Simulation summary

When monoclinic BeGe$_2$O$_6$Sr (C2/c) is calculated with HSE, the calculated VBM–CBM gap is 5.1 eV.